Calculated properties

At the rev-vdW-DF2//r²SCAN+rVV10 level, the reaction O-H* + Co(iPr-amd)2 → O-Co(iPr-amd)* + HiPr-amd (first ligand exchange; iPr-amd = N,N'-diisopropylacetamidinato) on hydroxylated (101) surface of α-cristobalite SiO2, 4.9 OH nm⁻², all single silanols (1.63 nm² supercell) (remark: not checked against measurements) shows a reaction energy (from the separated reactants to the separated products) of -0.30 eV, a reaction energy (from the separated reactants to the adsorbed products, before desorption) of -1.60 eV and a desorption energy of the gaseous product of 1.31 eV.
According to r²SCAN on r²SCAN+rVV10 geometries, reacted SiCl4 (split into Cl3Si (on Hf and O) and Cl (on Hf)) on monoclinic HfO2(001) after fluorination, with 7.6 F atoms/nm² in bridge sites (θ = 0.95 nm⁻²) (remark: one of several forms of this termination; the surface is metastable, as it has a lower form; other products may be lower) has a shift of the vacuum level by the adsorbate (relative to the adsorbate-free surface) of 0.17 eV.